First-principles data

compound, system, functional, remark, result
"antipolar orthorhombic (Pbca) Hf0.5Zr0.5O2 with Y on 6.25% of the cation sites, Ge on 3.12% of the cation sites and compensating vacancies on 1.56% of the O sites", "stress-free, one quasi-random Zr15Hf14Y2GeO63 cell", DFT (PBEsol), not checked against measurements, calculated VBM–CBM gap (counting any defect levels) 3.71 eV
t-HfO2:Sr (P42/nmc) with 3.12% Sr on the cation sublattice and 1.56% charge-compensating V_O on the O sublattice, "clamped to the polar phase's (111) plane at -3% biaxial strain, in its own lowest orientation, one quasi-random Hf31SrO63 cell", DFT (PBEsol), "not checked against measurements; the tetragonal cell is distorted, and is tetragonal only on average", calculated VBM–CBM gap (counting any defect levels) 3.88 eV
vacancy-compensated Ti-doped zinc-blende GaN (Ti on 12.5% and vacancies on 4.17% of cation sites), "stress-free, one quasi-random Ga40Ti6N48 cell", HSE06 on r2SCAN+rVV10 geometries, this method missed its lab check, calculated VBM–CBM gap (counting any defect levels) 2.61 eV
polar o-ZrO2 co-doped with cation-site Ga (3.12%) and anion-site F (1.56%), "stress-free, one quasi-random Zr31GaO63F cell", DFT-LDA, not checked against measurements, calculated VBM–CBM gap (counting any defect levels) 3.92 eV
polar o-Hf0.5Zr0.5O2 co-doped with cation-site Ta (6.25%) and anion-site N (3.12%), "stress-free, one quasi-random Hf15Zr15Ta2O62N2 cell, lowest unconstrained path found for polarization reversal in 32 formula units", HSE06 on r2SCAN+rVV10 geometries, -, calculated VBM–CBM gap (at the transition state) 5.17 eV
polar orthorhombic (Pca21) Hf0.5Zr0.5O2 with Ni on 9.38% of the cation sites and compensating vacancies on 4.69% of the O sites, "stress-free, one quasi-random Zr15Hf14Ni3O61 cell", HSE06 hybrid DFT, not checked against measurements, calculated VBM–CBM gap (counting any defect levels) 4.08 eV
tetragonal (P42/nmc) ZrO2, "clamped to the polar phase's (111) plane at -2% biaxial strain, in its own lowest orientation", r2SCAN+rVV10, not checked against measurements, calculated VBM–CBM gap 4.59 eV
a (001) superlattice of anatase TiO2 and ZrO2, "2 and 2 cation planes in turn, stress-free, space group P21/m", HSE06 on r2SCAN+rVV10 geometries, not checked against measurements, calculated VBM–CBM gap 4.21 eV
TiO2 crystallized in the anatase phase, "(112) film at -2% biaxial strain, space group C2/c", DD-PBE0 on r2SCAN+rVV10 geometries, not checked against measurements, calculated VBM–CBM gap 3.47 eV
"Ce-doped t-ZrO2 (P42/nmc, 12.5% Ce on cation sites)", "clamped to the polar phase's (111) plane at -2% biaxial strain, in its own lowest orientation, one quasi-random Zr28Ce4O64 cell", DFT-LDA, not checked against measurements, calculated VBM–CBM gap (counting any defect levels) 2.45 eV
wurtzite AlN alloyed with Er at 16.7% of the cation sites, "stress-free, one quasi-random Al40Er8N48 cell", r2SCAN meta-GGA, the same calculation in HSE06 missed its lab check; 4f levels left out, calculated VBM–CBM gap (counting any defect levels) 4.01 eV
Bi-doped Pbcn HfO2 (12.5 cat.% Bi) with compensating O vacancies on 3.12% of O sites, "stress-free, one quasi-random Hf28Bi4O62 cell", DFT (PBEsol), not checked against measurements, calculated VBM–CBM gap (counting any defect levels) 2.82 eV